Zr<sub>3</sub>Sn<sub>2</sub>Se<sub>8</sub> in C2/m, Al substituting for Zr (AlZr), Wyckoff position 2a (0, 0, 0) by r2SCAN+rVV10 with HSE06 band edges -> (-/0) level relative to the valence band maximum 0.00 eV, (-/0) level's depth below the conduction band minimum 0.90 eV
ZrSiO<sub>4</sub> in I4<sub>1</sub>/amd, O vacancy defect (VO) by DD-RSH-CAM (remark: further charges may be stable) -> (0/2+) level relative to the valence band maximum 4.48 eV, (0/2+) level's depth below the conduction band minimum 3.54 eV, (-/0) level relative to the valence band maximum 6.88 eV, (-/0) level's depth below the conduction band minimum 1.14 eV, (2-/-) level relative to the valence band maximum 7.14 eV, (2-/-) level's depth below the conduction band minimum 0.88 eV